FeNi₆ (100) (I4/mmm), 6.1 Å film by PBEsol → total magnetic moment per atom 0.99 Bohr magnetons per atom
Cu₂I₃ (010) (Cc), 6.1 Å film by HSE06 → theoretical bandgap energy 0.00 eV
O₆Si₂V (001) (C2/c), 5.0 Å film by HSE06 → electron affinity χ 4.54 eV
L21 AlNbRu₂, Mg incorporated on the Al sublattice, 1 in 8 by HSE12 → density of states within about 0.4 eV of the Fermi energy 0.156 states/eV per atom
thulium monosulphide (Fm3̄m) by r2SCAN → total magnetic moment per atom 0.61 Bohr magnetons per atom
CoInNiSb (Pmma) by PBEsol → bulk modulus B0 126 GPa
YbMn2Ge2 (I4/mmm), (100) surface, 3.9 Å film by r2SCAN (remark: 4f moments left out) → density of states within about 0.2 eV of the Fermi energy 0.598 states/eV per atom, degree of spin polarisation around EF -37.78 %, largest local spin magnetic moment μ_spin 3.525 Bohr magnetons
LuInI6 (C2), sheet, 1 layer by HSE06+D3 → theoretical smallest valence-to-conduction band gap at the same k-point 2.777 eV, direction-averaged hole mass mh (harmonic mean) 0.666 m_e
PdSeY₂ (R3̄m) by MS1 → density of states within about 0.4 eV of the Fermi energy 0.632 states/eV per atom
Al₄Cu₃La₂Zn (P4̄m2), neutral Cu-on-Al antisite (site 1 of 3), 30-atom cell by r2SCAN → average outward movement of the atoms coordinating the defect site -0.003 Å, maximum displacement of a host atom from its unrelaxed position 0.125 Å
Ga₂IrSc (001) (P2₁/m), 14.4 Å film by WC → density of states within about 0.2 eV of the Fermi energy 0.584 states/eV per atom
B₄Nb₂Sc (010) (Immm), 5.0 Å film by r2SCAN → mean nearest-neighbour (NN) spacing 2.054 Å, slab thickness d between the centres of the outermost atoms 3.417 Å, minimum atomic pair distance r_min 1.797 Å
gamma-trititanium pentaoxide (C2/c), Ru incorporated on the Ti sublattice (site 2 of 2), 1 in 12 by PBEsol (remark: doubtful) → substitutional energy 4.87 eV
CrTaC2 (P4/mmm), (110) surface, 8.6 Å film by r2SCAN (remark: doubtful: it includes the strain energy of another functional's geometry) → surface energy per unit area 1.84 J/m²
Al₄CuIrRu₂ (P4/mmm), neutral Ir-on-Ru antisite (site 1 of 2), 32-atom cell, from the pure elements by HSE06 (remark: doubtful: it includes the strain energy of another functional's geometry) → defect formation energy -0.77 eV
AuI₂Rb₃ (I4/mmm) by HSE06 → theoretical widest band gap in the vicinity of the Fermi level 3.644 eV, theoretical electronic gap between occupied and empty levels 3.644 eV
Rh₂Sn₂Sr (100) (P4/nmm), 4.5 Å film by r2SCAN → surface energy per unit area 0.96 J/m²
AgHg₃O₆Sb (R3̄c) by r2SCAN → bulk modulus B0 56 GPa
GaKPo₂ (I4/mcm), Pb incorporated on the Ga sublattice, 1 in 8 by r2SCAN → substitutional energy 0.50 eV
Ag₂HgSe₄Si (100) (I4̄2m), 8.8 Å film by PBEsol → ionization energy 5.57 eV
BiSbSc₂Te₆ (Pm), atomically thin sheet, 1 layer by HSEsol (remark: doubtful) → electron affinity χ 3.42 eV
ordered FeGe₀.₅Si₀.₅ (110) (P4/mmm), 7.9 Å film by LDA → workfunction 4.88 eV
Ge₄MoTi, (110)-oriented slab, about 8 Å thick (on the ordered crystal's own axes), with Si for the outermost Ge by PBEsol → workfunction 4.35 eV
Al₂Au₂Cu₃ (001) (C2/m), 6.3 Å film by r2SCAN+SOC → workfunction 4.34 eV